| Crystal | Space group | System | Functional | Result |
|---|---|---|---|---|
| Pd<sub>2</sub>Au<sub>3</sub> | C2/m, No. 12 | - | DFT-PBEsol | lattice parameter a 9.379 Å; unit cell dimension b 2.863 Å; cell length c 6.945 Å; density ρ 16.51 g/cc; mean nearest-neighbor separation 2.799 Å; cell angle beta (conventional cell) 119.9 deg |
| ordered MoS<sub>0.5</sub>Se<sub>1.5</sub> | P3m1, No. 156 | antimony incorporated on the molybdenum sublattice (next to 6 Se), 1 in 8 | PBE+D3(BJ) | lattice parameter a 3.318 Å; cell length c 12.42 Å; average distance from the dopant site to its 6 nearest neighbors 2.671 Å; per-atom volume change ΔV/V<sub>0</sub> 3.484 % |